DFT results

Compound, Case, Method, Remark, Result
reaction Rh(hfac)(CO)2* + O* → Rh(hfac)(CO)* + CO2* on Rh(111), hfac: hexafluoroacetylacetonate, rev-vdW-DF2, "the saddle is only one stage's, and another may be higher; DFT didn't follow the whole path", "breaking Rh-C bond distance at the TS 1.99 Å; transition-state C–O distance for the bond being formed 1.64 Å; imaginary frequency of the transition state (magnitude, rigid slab) 354 cm^-1; Bader charge on the adsorbate in the transition state (net) -1.40 e; ZPE(TS) − ZPE(reactant state) -0.02 eV"
reaction Rh(Me-amd)(CO)2* → Rh(Me-amd)(CO)* + CO* on Al/Rh-terminated RhAl(110), "Me-amd: N,N'-dimethylacetamidinate", rev-vdW-DF2, -, "breaking Rh-C bond distance at the TS 2.89 Å; imaginary frequency of the transition state (magnitude, rigid slab) 43 cm^-1; Bader charge on the adsorbate in the transition state (net) -0.69 e; ZPE(TS) − ZPE(reactant state) -0.05 eV"